First-principles data

| formula | case | theory | remark | Zn 1s BE shift (initial state only) vs. mean Zn BE of the defect-free film [eV] | Zn 1s binding energy shift in the initial-state approximation, relative to the same atom without the defect [eV] |
|---|---|---|---|---|---|
| underdense amorphous InGaZnO₄ of density 4.75 g/cm³ | Zn atom (bonded to 4 O; 3.02 Å from the defect) at an O vacancy holding two H (charge 0; as two H on metals; the missing O was bonded to 2 In and 1 Ga; nearest metals Ga at 1.7 Å, In at 2.0 Å, In at 2.4 Å, Ga at 3.3 Å and Zn at 3.8 Å) | r2SCAN | not checked against measurements; a learned potential made the glass; with the core hole its sign may differ | -0.01 | 0.11 |
| amorphous In-Zn oxide (In:Zn = 1:3) | Zn atom (bonded to 4 O; 3.64 Å from the defect) at an O vacancy holding one H (charge -1; as H on metal; the missing O was bonded to 1 In and 3 Zn; nearest metals Zn at 2.0 Å, Zn at 2.1 Å, Zn at 2.4 Å, In at 2.5 Å and Zn at 3.1 Å) | r2SCAN | not checked against measurements; a learned potential made the glass; it may ionize in a larger cell; metals trap two of the electrons, and in HSE06 such forms are almost never as stable as charge +1; includes a lasting rearrangement of the glass; without the cell's charged background, about 0.2 eV higher per unit of positive charge; with the core hole its sign may differ | -0.16 | -0.02 |
| amorphous In-Ga-Zn oxide (In:Ga:Zn = 3:1:2) | Zn atom (bonded to 4 O; to 5 O without the defect; 3.44 Å from the defect) at an O vacancy (charge +2; the missing O was bonded to 2 In and 1 Ga; nearest metals Ga at 2.4 Å, In at 2.6 Å, Ga at 3.2 Å, In at 3.3 Å and Zn at 3.4 Å) | r2SCAN | not checked against measurements; a learned potential made the glass; without the cell's charged background, about 0.2 eV higher per unit of positive charge; with the core hole its sign may differ | 0.33 | 0.30 |
| a-InGaZnO (In:Ga:Zn = 1:3:6) | Zn atom (bonded to 5 O; 2.58 Å from the defect) at an O vacancy (charge 0; the missing O was bonded to 1 Ga and 2 Zn; nearest metals Zn at 1.6 Å, Ga at 1.6 Å, Zn at 2.2 Å, Zn at 2.6 Å and Ga at 3.3 Å) | r2SCAN | not checked against measurements; a learned potential made the glass; with the core hole its sign may differ | -0.30 | 0.14 |